Calculated properties

HISS gives oxygen vacancy (V_O) in the vicinity of the HfO2/GaAs(110) interface (a-HfO2 region, 2.0 Å from interface 1 (top face of GaAs(110) facing HfO2), 3-fold coordinated to Hf) (remark: one site in one model; shallow levels aren't counted; a lower structure may be missing) an equilibrium trap charge state with the Fermi level at E_v of GaAs of 2 e and an equilibrium charge state with E_F at the conduction band edge of GaAs of -2 e.
HISS gives an ordinary As-As bond with an additional oxygen atom close to the interface between an Al2O3 overlayer and As-terminated GaAs(001) (d = 1.0 Å into GaAs, interface 1: upper As-term. GaAs(001)/Al2O3) (remark: one site in one model; shallow levels aren't counted; the passivant doesn't stay bonded at the defect; the defect moves or rebonds away from this site; includes a wider rearrangement of the stack) an equilibrium trap charge state with the Fermi level at E_v of GaAs of 0.00 e and an equilibrium charge state with E_F at the conduction band edge of GaAs of -2 e.